First-principles data

- dissociative electron ionisation of an isolated TaCl₄ molecule into TaCl₃⁺, atomic chlorine and 2 outgoing electrons: B2GP-PLYP-D3(BJ)//ωB97X-D3(BJ) (remark: not checked against measurements) thermodynamic threshold energy at 0 K 11.89 eV
- 5-layer stack of WSe2 in AbA CaC BcB CbC BaB stacking, stacking order: bottom → top, anions: uppercase: r2SCAN+rVV10 (remark: not checked against measurements) change in average atomic-site electrostatic potential from layer 1 to layer 2 (numbered from the bottom up) 54.6 mV, upward e⁻ transfer (layer 1 → layer 2) -1.49 ×10¹² cm⁻², change in average atomic-site electrostatic potential from layer 2 to layer 3 (numbered from the bottom up) 48.4 mV, upward e⁻ transfer (layer 2 → layer 3) -1.45 ×10¹² cm⁻², change in average atomic-site electrostatic potential from layer 3 to layer 4 (numbered from the bottom up) -0.2 mV, upward e⁻ transfer (layer 3 → layer 4) 0.01 ×10¹² cm⁻²
- pseudomorphic Pd on Ag(110): RPBE (remark: the same calculation in r2SCAN+rVV10 missed its lab check on wetting; this method wrongly makes the bulk metal magnetic) ΔE_f (ML 1) per atom vs. unstrained bulk metal, negative for wetting 0.25 eV, per-atom energy of added monolayer 2 with the unstrained bulk metal as zero 0.18 eV, per-atom energy of added monolayer 3 with the unstrained bulk metal as zero 0.08 eV, γ(1 ML/substrate) − γ(bare substrate), with μ_metal = E_bulk 0.31 J m-2
- In₂O₃ in the amorphous state, O atom (bonded to 3 In; 2.95 Å from the defect) at an O vacancy holding one H (charge +1; as H on metal; the missing O was bonded to 4 In; nearest metals In at 1.8 Å, In at 2.6 Å, In at 2.6 Å, In at 3.6 Å and In at 3.6 Å): r2SCAN meta-GGA (remark: such values missed their lab check; a learned potential made the glass; includes a lasting rearrangement of the glass) nuclear quadrupole coupling constant C_Q of ¹⁷O 5.34 MHz, asymmetry parameter η of the electric field gradient tensor 0.53
- the aqueous equilibrium [InCl(H2O)5]²⁺ + Cl⁻ ⇌ [InCl2(H2O)4]⁺ + H2O: ωB97M-V/C-PCM//B3LYP-D4 with no outer waters (remark: the same calculation in ωB97M-V/SMD missed its lab check) base-10 logarithm of the binding constant K at 25 °C 13.7
- a-SiO₂ surface, OH coverage 4.1 nm⁻², reaction O-SiH(NMe2)2* → O-SiH2(NMe2)* + MeN=CH2 (β-hydride elimination; following O-H* + SiH(NMe2)3 → O-SiH(NMe2)2* + HNMe2; the grafted Si is bonded to one O of the surface), 1.45 nm² supercell: transition-state theory on RPBE//r2SCAN+rVV10 (remark: not checked against measurements; one patch of a glass that a learned potential made) decadic logarithm of the kinetic constant for passing over the barrier, k in s⁻¹, at 100 °C -28.0, decadic logarithm of the kinetic constant for passing over the barrier, k in s⁻¹, at 200 °C -19.6, decadic logarithm of the kinetic constant for passing over the barrier, k in s⁻¹, at 300 °C -14.1, decadic logarithm of the kinetic constant for passing over the barrier, k in s⁻¹, at 400 °C -10.2
- S-exchanged, initially bare w-ZnO(101̄0) (8.9 O nm⁻² replaced), 1.34 nm² supercell: r2SCAN+rVV10 (remark: a rebuilt layer, which a real surface needn't reach; from a provisional projection) average ICOHP per intact Zn–O backbond prior to modification, for raised surface Zn coordinated to 2 added S -2.42 eV, mean ICOHP per surviving Zn–O back bond on the modified surface (lifted surface Zn bonded to 2 of the added S atoms) -2.51 eV
- the reaction MoO(NH2)Cl4* → MoOCl4* + NH2* on Mo/N-terminated β-Mo2N(001): r2SCAN+rVV10//rev-vdW-DF2 (remark: this method puts whole depositions too far uphill; may include the slab's own magnetism) reaction energy at infinite separation of the adsorbed species -1.58 eV
- gaseous As4, name: tetraarsenic: r2SCAN-D4//ωB97X-D3(BJ) adiabatic ionization potential 8.37 eV
- a-Al₂O₃ (7.2 F/nm²): HSE06 ΔSCF on r2SCAN+rVV10 geometries (remark: its lab check passed, but had no case like this; one small patch, and a learned potential made the glass; the surface is metastable, as it has a lower form) interior O 1s BE (depth ≈ 5 Å, vs. E_vac, one-point calibration to experiment) 537.72 eV
- gaseous ZrOI2, name: diiodooxozirconium: binary-encounter-Bethe (BEB) theory on Hartree-Fock orbitals with an ωB97M-V threshold (remark: not checked against measurements; Hartree-Fock's electronic state may differ from DFT's) total electron ionization cross section at 10 eV 0.0202 Å², total electron ionization cross section at 12 eV 1.11 Å², total electron ionization cross section at 15 eV 3.92 Å², total electron ionization cross section at 20 eV 7.88 Å², total electron ionization cross section at 30 eV 12.2 Å², total electron ionization cross section at 50 eV 14.9 Å²
- solid Rh(C7H9O2)3 (C7H9O2 has SMILES CC(=O)C1=C([O-])CCC1), molecular crystal, space group P21/c, Z = 4 in the primitive cell, hypothetical structure based on the Al analogue: PBE0-D4//rev-vdW-DF2 (remark: the same calculation in rev-vdW-DF2 missed its lab check on differences between like compounds) static energy of sublimation ΔE_sub, phonons and molecular vibrations excluded 168.0 kJ/mol, approximate solid-to-gas enthalpy change at 298 K (static energy change − 2RT) 163.0 kJ/mol, static sublimation energy (D4 dispersion term only) 180.8 kJ/mol
- reaction CH* → C* + H* on Si-terminated HfSi(210) (axes b < c < a): harmonic transition-state theory on optB88-vdW//rev-vdW-DF2 (remark: the same calculation in rev-vdW-DF2 missed its lab check on barriers; the surface itself rearranges) log10 of the reverse reaction rate per site in s⁻¹ at unit coverages and 300 °C 6.8
- hydroxylated MgO(111), with 13.1 bridging OH per nm², band of the O-H stretch of weakly hydrogen-bonded OH bonded to three Mg (3 modes per cell) at the reacting site after the step O-H* + HfCl4 → O-HfCl3* + HCl, 0.9 nm² cell: DFT (PBEsol) (remark: the product may have lower forms) ⟨d⟩ of the stretching bonds 0.978 angstrom
- reaction RuH2(PF3)4(g) + 4 O3(g) → Ru(s) + 4 POF3(g) + H2(g) + 4 O2(g): ωB97M(2) with measured sublimation enthalpies (remark: the same calculation in ωB97M-V missed its lab check) enthalpy of reaction at 298 K -16.68 eV
- Pd single atom on pristine 1T-phase PtS₂ monolayer, free-standing, adatom at its adsorption site, supercell with 48 sheet atoms: HSE06+rVV10 on r2SCAN+rVV10 geometries highest occupied molecular orbital (HOMO) energy with respect to the vacuum on the atom's side of the sheet -6.05 eV, ε_LUMO relative to E_vac on the atom's side -4.43 eV
- a-Si₂N₂O (NH₂: 1.7 nm⁻², OH: 3.4 nm⁻², NH: 3.4 nm⁻²), reaction O-H* + B2H6 → O-BH2* + BH3* + H2 (with further changes of bonds), surface cell area 1.18 nm²: optB88-vdW//r2SCAN+rVV10 (remark: not checked against measurements; its edge-sharing tetrahedra may be unusually reactive; one patch of a glass that a learned potential made; other bonds change too; the slab has a lower form) overall energy change of reaction from isolated reactants to isolated products -0.60 eV
- Si-N bond breaking by H2O in the water-solvated Si(OH)₃-NHBH₂ cluster model of SiBN, +3 explicit H2O, pure H2O, associative: DLPNO-CCSD(T)/CBS//B3LYP-D4 plus ωB97M-V/SMD solvation (remark: this method missed its lab check) G(reactant complex) − G(separated reactants) at 25 °C 15.1 kJ/mol, ΔG(INT) vs. separated reactants (adduct, 25 °C) 103.0 kJ/mol, ΔG_TS2 (Si-N breaking + H transfer, T = 25 °C, relative to the free reactants) 118.5 kJ/mol, relative free energy of the product complex (PC) at 25 °C, with the sum of the isolated reactants set to zero -26.4 kJ/mol
- gaseous SiCl(NH2)3: PBE0-D3(BJ) r(Si-Cl) between the central atom and the ligand 2.075 angstrom, r(Si-N) between the central atom and the ligand 1.697 angstrom, IAO partial charge of the central Si atom 1.47 e, QTAIM atomic charge q(Si) at the central atom 3.13 e
- free pair of neutral bromine and hafnium atoms, lowest-energy state found, with respect to the isolated atoms: scalar-relativistic Hartree-Fock (remark: not checked against measurements) interaction energy ΔE_int at 0.8 Å 517.0 eV, interaction energy ΔE_int at 0.9 Å 322.5 eV, interaction energy ΔE_int at 1 Å 206.9 eV
- beta-Si₃N₄, hydrogen–titanium defect pair (Hᵢ–Ti(Si)), charge -2, spin 1/2, about Cs symmetry, nucleus: Si with 4 N at 1.67 to 1.82 Å and 1 H at 1.75 Å, 2.84 Å from the atom with the most spin, mean of 2 alike: r2SCAN on HSE06 geometries (remark: the isotropic part lacks core polarization) ²⁹Si isotropic hyperfine coupling constant -13.3 MHz, b(²⁹Si) (A∥ = a + 2b) -0.99 MHz
- the gas-phase reaction CaCp2 → CaCp + Cp: PBE0-D3(BJ) Ca-C bond distance to the departing ligand in the reactant complex 2.615 angstrom, Σ(Wiberg-Mayer bond orders) to the leaving ligand 0.38, sum of Bader atomic charges over the leaving ligand in the reactant -0.76 e, vertical electronic dissociation energy (unrelaxed fragments) 412 kJ/mol
- M-phase (P21/c) ZrO₂ (100) film with 2 layers of metal ions and vacuum on both sides, unpassivated: r2SCAN+rVV10 (remark: not checked against measurements) mean cation q_Bader (cation layer 1 from the surface, two-face average) 2.57 e
- wurtzite GaN (P63mc), Fe on Ga's site next to a vacancy of N, charge 0, spin 2, about Cs symmetry, nucleus: Ga with 3 N at 1.94 to 1.96 Å, 3.05 Å from the atom with the most spin, mean of 2 alike: HSE06 hybrid DFT (remark: the isotropic part lacks core polarization) isotropic hyperfine parameter a(⁶⁹Ga) -3.43 MHz, ⁶⁹Ga anisotropic hyperfine parameter b (A∥ = a + 2b) -0.20 MHz